Ag3Rh3Ni6Al4 (space group Cm) by DFT-PBEsol -> average distance from the Ni site to its first coordination shell 2.642 Å
TlNiSe (space group C2/m, monoclinic) by DFT-r2SCAN -> average distance from the Ni site to its first coordination shell 2.331 Å
NiSn (space group C2/m) by DFT-r2SCAN -> average distance from the Ni site to its first coordination shell 2.694 Å